First-principles data

| compound | symmetry | case | theory | remark | result |
|---|---|---|---|---|---|
| first transition state in the aqueous cleavage of the B-O bond of [B(OH)3-OSiH3]⁻ (a cluster model of borosilicate glass) by F⁻ | - | 3 further explicit waters, etchant at 1 mol/L, dissociative path; at this point: B-O breaks | B3LYP-D4/C-PCM | continuum solvation is poor at so high a charge | distance between the central B and the leaving O 2.080 Å; absolute value of the imaginary frequency 240 cm-1 |
| the reaction C2H4* → 2 CH2* on Si-terminated PtSi(011) (axes b < a < c) | - | - | RPBE//rev-vdW-DF2 | not checked against measurements | energy of reaction with all species adsorbed separately 1.52 eV |
| free pair of neutral arsenic and lutetium atoms | - | zero of energy at infinitely separated atoms, lowest electronic state obtained | scalar-relativistic CCSD(T) | not checked against measurements | potential energy of interaction with the atoms 1.2 Å apart 73.88 eV; potential energy of interaction with the atoms 1.3 Å apart 47.38 eV; potential energy of interaction with the atoms 1.4 Å apart 30.54 eV; potential energy of interaction with the atoms 1.5 Å apart 19.69 eV; potential energy of interaction with the atoms 1.6 Å apart 12.44 eV; potential energy of interaction with the atoms 1.8 Å apart 3.707 eV |
| amorphous In-Zn oxide (In:Zn = 1:3) | - | 81 O atoms, defect-free, quenched sample 3 | LAK on r2SCAN geometries | such values missed their lab check; a learned potential made the glass | overall mean magnitude of the ¹⁷O NMR quadrupolar coupling C_Q 2.21 MHz; average absolute nuclear quadrupole coupling constant (C_Q) of ¹⁷O for the 4 sites with 3-fold metal coordination 3.38 MHz; average absolute nuclear quadrupole coupling constant (C_Q) of ¹⁷O for the 74 sites with 4-fold metal coordination 2.14 MHz; average absolute nuclear quadrupole coupling constant (C_Q) of ¹⁷O for the 3 sites with 5-fold metal coordination 2.26 MHz |
| Si | - | O_{i}-C_{Si} complex, charge 0, Cs symmetry, local vibrational mode: the highest of 5, an asymmetric Si-O-Si stretch | r2SCAN | - | fractional contribution of the defect's oxygen atom to the kinetic energy of the mode 0.80; kinetic energy distribution (KED) fraction for one silicon atom 1.61 Å from the defect's oxygen 0.11; kinetic energy distribution (KED) fraction for one silicon atom 1.63 Å from the defect's oxygen 0.09; angle between ⟨111⟩ and the displacement of the defect O atom 5 degrees |
| substitutional defect Zn_In in an unsupported InSe sheet one monolayer thick | - | - | rev-vdW-DF2 | such values missed their lab check | (+1/0) level relative to the valence band maximum 0.18 eV; (+1/0) level's depth below the conduction band minimum 1.29 eV; Fermi-level position of the +1/0 charge-state transition, with the vacuum level as zero -5.98 eV; (0/-1) level relative to the valence band maximum 0.76 eV; (0/-1) level's depth below the conduction band minimum 0.71 eV; Fermi-level position of the 0/-1 charge-state transition, with the vacuum level as zero -5.40 eV |
| hexagonal GaN | P6_3mc, No. 186 | Bi replacing N at the I2 fault, (0001) plane,, net charge 0 e | PBEsol on r2SCAN geometries | not checked against measurements | ΔE_seg (site adjacent to the fault plane, nearest position, negative = segregation favored) -0.100 eV |
| gas-phase dissociative electron attachment e⁻ + B(NHMe)3 → B(NHMe)2 + NHMe⁻ | - | - | CCSD(T)//ωB97X-D3(BJ) | not checked against measurements | thermochemical onset at 0 K 4.63 eV |
| InGaZnO4 | P2/m | Ga on Zn's site next to Zn on Ga's site, Ga and Zn ordered in rows, charge +1, spin 1/2, about C1 symmetry, nucleus: O with 1 Ga at 1.95 Å and 2 Zn at 2.04 to 2.07 Å, with the most spin | PBEsol on HSE06 geometries | - | ¹⁷O Fermi contact term -16.9 MHz; anisotropic ¹⁷O hyperfine coupling constant b (A∥ = a + 2b) -54.5 MHz; ¹⁷O quadrupolar coupling constant CQ -3.77 MHz; local spin population from Voronoi analysis 0.362 electrons |
| gas-phase reaction cyclo[C(CH3)CH2CH2CH2CH2CH] → cyclo[C(CH3)CHCH2CH2CHCH] + H2 | - | - | CCSD(T)//PBE0-D3(BJ) | the same calculation in ωB97M-V missed its lab check on main-group barriers | enthalpy of activation at 298 K for a single step 263.1 kJ/mol |
| amorphous Al2O3 bearing 7.2 OH groups per square nanometer | - | surface O atom (bonded to H and 2 Al; donating an H bond to I; 2.4 Å below the adsorbate-free surface's top heavy atom) beside reacted HI (split into I (with no bond to the surface) and H (on O)), at a coverage of 0.90/nm² | r2SCAN ΔSCF on r2SCAN+rVV10 geometries | its lab check passed, but had no case like this; one small patch, and a learned potential made the glass; the surface is metastable, as it has a lower form; other products may be lower | EB(O 1s) (adsorbate-free surface E_vac = 0, calibrated to one experimental line) 537.98 eV; O 1s core-level shift with respect to the substrate line 1.95 eV; O 1s XPS shift due to initial-state effects, measured from the substrate's own peak 1.54 eV; core-hole screening contribution to the O 1s BE shift relative to the substrate signal 0.41 eV |
| alpha-Si3N4 | P31c | Cd on Si's site, on the 6c site with 4 N neighbours at a mean 1.73 Å | r2SCAN with HSE06 band edges + a polaron self-interaction correction | a charge may not be stable | ZPL energy for electron capture by the -1 charge state 4.28 eV; lattice relaxation energy for electron capture by the -1 charge state 0.75 eV; average phonon energy for electron capture in charge state -1 95 meV; lower limit of the Huang-Rhys parameter for electron capture at q = -1 7.8; classical barrier height Eb for radiationless electron capture at defect charge -1 4.17 eV; free-to-bound emission linewidth at room temperature (electron capture in charge state -1) 0.64 eV |
| CH2CH* → CH2* + CH* step on ruthenium/silicon-terminated CsCl-type RuSi(110) | - | - | optB88-vdW//rev-vdW-DF2 | not checked against measurements | energy of reaction with all species adsorbed separately 0.90 eV |
| SiH3 adsorbed on Mo(110) precovered with 8.0 O per nm² | - | 1.12 nm² cell | rev-vdW-DF2 | this method missed its lab check on clean surfaces; the layer rearranges into a higher form than its reference, and a lower one may exist; an adsorbed state may be short-lived | formation energy relative to SiH4(g) and H2(g) -1.30 eV; E_ads − E_ads(clean surface), positive if weaker 0.81 eV |
| unsupported 7-cation-layer (011) slab cleaved from ferroelectric o-ZrO2 (Pca21) | - | polar c axis, bare surfaces | r2SCAN+rVV10 | not checked against measurements | ΔE_bulk of the parent phase relative to the m-phase (P21/c) 34.8 meV per cation |
| amorphous TiO2 surface bearing 4.1 OH groups per nm² | - | reaction O-H* + TiCl4 → O-TiCl3* + HCl at a full inhibitor layer of butanethiol (bound by BuSH + OH* → C4H9S* + H2O; 2.7 per nm²), in-plane cell area 1.46 nm², pressure of the gas 10 Pa | transition-state theory on ωB97M-V//r2SCAN+rVV10 | not checked against measurements; an unconfirmed saddle; one patch of a glass that a learned potential made; with estimated vibrations | Arrhenius activation energy for reaction from the adsorbed state (250 °C) 1.03 eV; log10 of the first-order rate constant for reaction of the adsorbed species, in s⁻¹, at 250 °C 3.1; log10(k_rev/s⁻¹) at 250 °C 12.5; log10 of the fraction of impinging molecules that react at 250 °C 0.0 |